First-principles data

Q: What does HSE06+D3(BJ) give for Zr2Sn2PtS10 in P-3m1, trigonal (pressure: 1 GPa)?
A: The theoretical Eg^dir is 1.791 eV.

Q: What does DFT-PBEsol give for WCu2Ag in P4/mmm?
A: The (ρλ)_avg over directions is 9.344 10⁻¹⁶ Ω m², the ρλ perpendicular to the c-axis is 7.658 10⁻¹⁶ Ω m², the ρ0λ along c is 16.70 10⁻¹⁶ Ω m², the Hill-averaged Poisson ratio is 0.346, the aggregate compressional wave velocity VP is 4.609 km s⁻¹ and the S-wave velocity of the polycrystalline material is 2.235 km s⁻¹.